{"formula": "initially bare 4H-SiC(11-20), after adsorbing 0.9 S per nm²", "case": "1.07 nm² cell", "xc": "r2SCAN+rVV10", "remark": "from a provisional projection", "mean sulfur–silicon ICOHP for newly added sulfur bonded to 1 carbon and 1 silicon [eV]": -4.34, "mean S–Si ICOBI bond order of added S atoms bonded to 1 C and 1 Si": 0.70, "S–C ICOHP averaged over added S coordinated to 1 C and 1 Si [eV]": -7.63, "average ICOBI bond order of the S–C bonds of added S bonded to 1 C and 1 Si": 0.99}